Simulation summary

We ran r2SCAN+rVV10 on the cesium sodium lithium iodide Cs2NaLi2I5 in #12 and found that its mean phonon frequency (Cs) is 53 cm-1, its mean phonon frequency (Na) is 125 cm-1, its mean phonon frequency (Li) is 278 cm-1 and its mean phonon frequency (I) is 59 cm-1.
When In3PO4 in #173 is calculated with r2SCAN, the elastic constant (C11) is 32.2 GPa, the elastic constant (C12) is 6.3 GPa, the elastic constant (C13) is 11.8 GPa, the elastic constant (C33) is 51.9 GPa and the elastic constant (C44) is 20.8 GPa.
When the iron rhodium sulfide FeRh2S4 in #227 is calculated with r2SCAN, the nearest neighbours (Fe–S) is 2.32 Å and the nearest neighbours (Rh–S) is 2.38 Å.
When n-type conduction in tin fluoride SnF3 in #225 is calculated with r2SCAN with spin–orbit coupling, the Seebeck coefficient at 300 K (doping 1e+18 per cm³) is -529 μV/K, the Seebeck coefficient at 300 K (doping 1e+19 per cm³) is -332 μV/K, the Seebeck coefficient at 300 K (doping 1e+20 per cm³) is -151 μV/K and the Seebeck coefficient at 300 K (doping 1e+21 per cm³) is -41 μV/K.
When CdAlSbSe in #160 is calculated with r2SCAN and r2SCAN+rVV10, the highest polar longitudinal frequency is 366 cm-1.
When CuCd2(PO4)2 in P-1 is calculated with r2SCAN and HSE06, the static permittivity is 7.1.
When p-type carriers in hexagonal β-CuSCN is calculated with HSE06 with spin–orbit coupling, the Seebeck coefficient at 900 K (doping 1e+18 per cm³) is 689 μV/K, the Seebeck coefficient at 900 K (doping 1e+19 per cm³) is 491 μV/K, the Seebeck coefficient at 900 K (doping 1e+20 per cm³) is 296 μV/K and the Seebeck coefficient at 900 K (doping 1e+21 per cm³) is 120 μV/K.
We ran r2SCAN on the Ni-Ta-Ga compound Ni2TaGa in #225 and found that its energy of formation is -0.37 eV/atom.